{"compound": "amorphous Ga-Zn oxide (Ga:Zn = 2:1)", "system": "O atom (bonded to 1 Ga and 2 Zn; 3.51 Å from the defect) at interstitial H (charge -1; as a hydroxyl; nearest metals Ga at 2.4 Å, Zn at 2.5 Å, Zn at 3.1 Å, Ga at 3.1 Å and Zn at 3.2 Å)", "method": "r2SCAN", "remark": "such values missed their lab check; a learned potential made the glass; it may ionize in a larger cell; metals trap two of the electrons", "¹⁷O C_Q [MHz]": -4.58, "asymmetry parameter of the nuclear quadrupole interaction": 0.55}
{"compound": "amorphous oxide of Ga and Zn in the atomic ratio 1:2", "system": "O atom (bonded to 1 Ga and 2 Zn; 3.96 Å from the defect) at interstitial H (charge -1; as H on metal; nearest metals Zn at 1.7 Å, Zn at 1.7 Å, Zn at 2.6 Å, Ga at 2.7 Å and Zn at 2.7 Å)", "method": "r2SCAN", "remark": "such values missed their lab check; a learned potential made the glass; usually not the lowest form at this charge", "¹⁷O C_Q [MHz]": 3.57, "asymmetry parameter of the nuclear quadrupole interaction": 0.34}
{"compound": "amorphous oxide of Ga and Zn in the atomic ratio 1:1", "system": "O atom (bonded to 1 Ga and 3 Zn at 1.89 to 2.08 Å), defect-free, quenched sample 4", "method": "r2SCAN with semicore states", "remark": "such values missed their lab check; a learned potential made the glass", "¹⁷O C_Q [MHz]": -2.78}
{"compound": "amorphous oxide of In and Ga in the atomic ratio 1:1", "system": "O atom (bonded to 4 In; to 3 In without the defect; 3.42 Å from the defect) at an O vacancy (charge +2; the missing O was bonded to 3 In and 1 Ga; nearest metals In at 2.4 Å, In at 2.4 Å, Ga at 2.5 Å, In at 2.6 Å and Ga at 3.1 Å)", "method": "HSE06 on r2SCAN geometries", "remark": "such values missed their lab check; a learned potential made the glass; includes a lasting rearrangement of the glass", "¹⁷O C_Q [MHz]": 1.76}
{"compound": "low-density amorphous structure of InGaZnO4 at 5.24 grams per cubic centimetre", "system": "O atom (bonded to 3 In; 3.69 Å from the defect) at interstitial H (charge +1; as a hydroxyl; nearest metals Zn at 2.5 Å, In at 2.7 Å, Zn at 3.0 Å, Zn at 3.1 Å and Ga at 3.4 Å)", "method": "HSE06 on r2SCAN geometries", "remark": "such values missed their lab check; a learned potential made the glass; includes a lasting rearrangement of the glass", "¹⁷O C_Q [MHz]": 6.41}
{"compound": "amorphous oxide of In and Ga in the atomic ratio 1:2", "system": "O atom (bonded to 1 In and 2 Ga; 3.36 Å from the defect) at interstitial H (charge -1; as a hydroxyl; nearest metals Ga at 2.4 Å, Ga at 2.5 Å, Ga at 2.8 Å, In at 2.9 Å and In at 3.2 Å)", "method": "r2SCAN", "remark": "such values missed their lab check; a learned potential made the glass; metals trap two of the electrons, and in HSE06 such forms are almost never as stable as charge +1; includes a lasting rearrangement of the glass", "¹⁷O C_Q [MHz]": 4.83, "asymmetry parameter of the nuclear quadrupole interaction": 0.20}
{"compound": "amorphous indium gallium zinc oxide with an atomic ratio of In:Ga:Zn = 1:1:4", "system": "O atom (bonded to 1 Ga and 2 Zn; 2.96 Å from the defect) at an O vacancy (charge +2; the missing O was bonded to 4 Zn; nearest metals Zn at 1.9 Å, Zn at 2.0 Å, Zn at 2.2 Å, Zn at 2.5 Å and Zn at 3.4 Å)", "method": "r2SCAN", "remark": "such values missed their lab check; a learned potential made the glass; includes a lasting rearrangement of the glass", "¹⁷O C_Q [MHz]": 4.75, "asymmetry parameter of the nuclear quadrupole interaction": 0.47}
{"compound": "amorphous indium gallium zinc oxide with an atomic ratio of In:Ga:Zn = 1:3:2", "system": "O atom (bonded to 2 Ga and 1 Zn at 1.83 to 1.96 Å), defect-free, quenched sample 8", "method": "LAK on r2SCAN geometries", "remark": "such values missed their lab check; a learned potential made the glass", "¹⁷O C_Q [MHz]": 5.49}
{"compound": "amorphous oxide of In and Ga in the atomic ratio 3:1", "system": "O atom (bonded to 2 In and 1 Ga; 3.27 Å from the defect) at interstitial H (charge -1; as a hydroxyl; nearest metals Ga at 2.3 Å, In at 2.7 Å, In at 2.8 Å, In at 2.9 Å and In at 3.1 Å)", "method": "LAK on r2SCAN geometries", "remark": "such values missed their lab check; a learned potential made the glass; metals trap two of the electrons, and in HSE06 such forms are almost never as stable as charge +1; includes a lasting rearrangement of the glass", "¹⁷O C_Q [MHz]": 5.61}
{"compound": "amorphous oxide of Ga and Zn in the atomic ratio 1:5", "system": "O atom (bonded to 1 Ga and 3 Zn at 1.87 to 2.14 Å), defect-free, quenched sample 5", "method": "LAK on r2SCAN geometries", "remark": "such values missed their lab check; a learned potential made the glass", "¹⁷O C_Q [MHz]": 2.23}
{"compound": "amorphous In-Ga oxide (In:Ga = 2:1)", "system": "O atom (bonded to 3 Ga; 2.42 Å from the defect) at interstitial H (charge +1; as a hydroxyl; nearest metals Ga at 2.4 Å, In at 2.6 Å, Ga at 2.7 Å, In at 2.7 Å and Ga at 2.8 Å)", "method": "r2SCAN", "remark": "such values missed their lab check; a learned potential made the glass", "¹⁷O C_Q [MHz]": 5.33, "asymmetry parameter of the nuclear quadrupole interaction": 0.64}
{"compound": "amorphous In2O3", "system": "O atom (bonded to 4 In at 2.11 to 2.27 Å), defect-free, quenched sample 7", "method": "r2SCAN with semicore states", "remark": "such values missed their lab check; a learned potential made the glass; the sign means little, as η is near 1", "¹⁷O C_Q [MHz]": 2.43}